Computed values

| compound | symmetry | theory | remark | result |
|---|---|---|---|---|
| MnPdRhS4 | Imma | r2SCAN meta-GGA | - | elastic tensor component C11 128 GPa; elastic tensor component C12 80.6 GPa; elastic tensor component C13 86.7 GPa; elastic tensor component C22 163 GPa; elastic tensor component C23 91.1 GPa; elastic tensor component C33 130 GPa |
| La2PdAgZn4 | Amm2 | r2SCAN meta-GGA | - | Im ε_inter at ħω = 3 eV 11; Im ε_inter at ħω = 5 eV 5.9 |
| Ca2PdPt3Zn4 | P-4m2 | r2SCAN meta-GGA | - | N(EF) including spin-orbit coupling 0.32 per eV per atom |
| Pd2PtAgAu4 | P4/mmm | r2SCAN meta-GGA | - | worst-axis ρ0λ 12.3 ×10⁻¹⁶ Ω m² |
| ordered Ba0.8Ca0.2ZrO3 | P4/m | r2SCAN meta-GGA | - | pressure coefficient of the band gap dE_g/dP 14.9 meV/GPa; calculated volumetric deformation potential of the energy gap -2.45 eV; bulk modulus −V(∂P/∂V) 164 GPa |
| Sc2Zn16Ga | R3m | r2SCAN meta-GGA | - | color coordinate L* 82; CIELAB a* 0.00; CIELAB b* -4; C*ab 4 |
| PbCr4Se8 | R-3m | r²SCAN+rVV10 | - | average volume per atom 24 Å3/atom |
| Ta2Ni3B2 | Cmmm | r2SCAN meta-GGA | - | color coordinate L* 79; CIELAB a* 3; CIELAB b* 3; C*ab 4 |
| Na2MnGe2S6 | Cc | r2SCAN meta-GGA | - | magnetization M 0.0 μ_B/atom |
| RbTlI2 | P4/mmm | r²SCAN+rVV10 | - | electron DOS effective mass 0.25 m_0; effective density of states in the conduction band at 300 K 3.2e+18 per cm³; spacing of the two lowest CBs 0.75 eV; effective mass of holes 0.96 m_0; m*_DOS,h 2.6 m_0; effective density of states in the valence band at 300 K 1.1e+20 per cm³ |
| MgRh2In | P4/mmm | r2SCAN meta-GGA | - | optical dielectric constant (real part, 633 nm) -1.6; imaginary part of the dielectric function at 633 nm 18 |
| K2Hg7 | P-3m1 | r2SCAN meta-GGA | - | calculated fundamental gap including spin–orbit effects 0.00 eV |
| TaWSi | Pnma | r2SCAN meta-GGA | - | silicon electric field gradient (Vzz) 1.96 ×10²¹ V/m²; Si quadrupolar asymmetry parameter ηQ 0.82 |
| Li3ScCd4 | P4/mmm | r2SCAN meta-GGA | - | unscreened intraband plasma energy 5.95 eV; smallest principal value of unscreened ħω_p 5.67 eV; position of the lowest plasmon resonance 10.49 eV; plasmonic FOM (−Re ε/Im ε) at 633 nm 0.63; absorptance averaged over the solar spectrum in the opaque limit 27 %; T_lum (film thickness 10 nm) 28 % |
| TmCuB5O10 | Ibam | r²SCAN+U | 4f levels left out | hull distance 20 meV atom⁻¹; theoretical density 4.51 g/cm3; total magnetization excluding 4f moments 1 μB per formula unit |
| La3Ir7Ge2 | R-3m | r2SCAN meta-GGA | - | C_abs/V of a small sphere in water (400–700 nm) 13 μm²/μm³; C_abs/V of a small sphere in water (700–1350 nm) 2.8 μm²/μm³ |
| La2PdSn3 | Pmm2 | r2SCAN meta-GGA | - | reflectivity for light of wavelength 450 nm 50 %; reflectivity for light of wavelength 550 nm 48 %; reflectivity for light of wavelength 633 nm 53 %; reflectivity for light of wavelength 650 nm 53 % |
| Ca3Ga3TaSi2O14 | P321 | HSE06 hybrid DFT | - | calculated band-gap energy 5.9 eV |
| Au5InSb | P4/mmm | r2SCAN meta-GGA | - | unscreened intraband plasma energy 6.58 eV; smallest principal value of unscreened ħω_p 6.44 eV; plasmonic FOM (−Re ε/Im ε) at 633 nm 1.5; absorptance averaged over the solar spectrum in the opaque limit 20 %; T_lum (film thickness 10 nm) 29 %; hyperbolic spectral bandwidth Δ(ħω) 0.00 eV |
| Li3Pd | Fm-3m | r2SCAN meta-GGA | - | Im ε_inter at ħω = 3 eV 6.2; Im ε_inter at ħω = 5 eV 1.7 |
| YAlGe | I4/mmm | r2SCAN meta-GGA | - | reflectivity for light of wavelength 450 nm 49 %; reflectivity for light of wavelength 550 nm 49 %; reflectivity for light of wavelength 633 nm 52 %; reflectivity for light of wavelength 650 nm 53 % |
| CsLiUCl6 | P312 | r²SCAN+U | - | magnetization M 0.2 μ_B/atom |
| Y2RhIrAl | Imm2 | r2SCAN meta-GGA | - | C_abs/V of a small sphere in water (400–700 nm) 15 μm²/μm³; C_abs/V of a small sphere in water (700–1350 nm) 5.9 μm²/μm³ |
| LaBiV2O8 | I-4m2 | r²SCAN shifted to the HSE06 gap | - | zero-frequency electronic refractive index 2.13; ε∞ 4.56; n(589 nm) 2.20; long-wavelength birefringence 0.202; Δn(589 nm) 0.225; constringence 23 |
| TaNb12Al3 | Pmmm | r2SCAN meta-GGA | metallic, and in good metals electrons carry most of the heat | bulk-to-shear modulus ratio 2.88; longitudinal wave velocity 5.54 km s⁻¹; S-wave velocity VS 2.70 km s⁻¹; average elastic wave velocity vm 3.03 km s⁻¹; θD 347 K; minimum lattice thermal conductivity κ_min 0.90 W/(m·K) |
| Hf5TiN5 | C2/m | r2SCAN meta-GGA | - | Im ε_inter at ħω = 3 eV 9.1; Im ε_inter at ħω = 5 eV 4.9 |
| PtAlRhO6 | P-31c | r2SCAN meta-GGA | - | magnetic moment at the Pt site 0.16 Bohr magnetons; magnetic moment at the Rh site 0.53 Bohr magnetons; magnetic moment at the O site 0.18 Bohr magnetons |
| MgV2Cl6 | C2/m | r²SCAN+U+rVV10 | - | formation energy from the elements -1.8 eV/atom |
| Ni4Pt15Cu | P4/mmm | r2SCAN meta-GGA | - | calculated band-gap energy 0.0 eV |
| Sc6Ni2Te | Immm | r2SCAN meta-GGA | - | N(EF) including spin-orbit coupling 0.66 per eV per atom |
| SrAuGa2Sn | Imm2 | r2SCAN meta-GGA | - | mean net atomic charge of Sr from Bader analysis 1.42 e; mean net atomic charge of Au from Bader analysis -1.19 e; mean net atomic charge of Ga from Bader analysis -0.10 e; mean net atomic charge of Sn from Bader analysis -0.02 e |
| YPt2In3 | P6/mmm | r2SCAN meta-GGA | - | C_abs/V of a small sphere in water (400–700 nm) 18 μm²/μm³; C_abs/V of a small sphere in water (700–1350 nm) 7.9 μm²/μm³ |